Calculated properties

Compound & Case & Method & Remark & Electric quadrupole coupling constant C_Q of the O-17 nucleus [MHz] \\
\hline
amorphous InGaZnO4 of low density (5.24 g/cm³) & O atom (bonded to 2 In and 1 Zn; to 2 In, 1 Ga and 1 Zn without the defect; 2.17 Å from the defect) at interstitial H (charge +1; as a hydroxyl; nearest metals Zn at 2.5 Å, Zn at 2.5 Å, In at 2.8 Å, In at 2.8 Å and Ga at 2.9 Å) & HSE06 on r²SCAN geometries & such values missed their lab check; a learned potential made the glass; includes a lasting rearrangement of the glass & 2.68 \\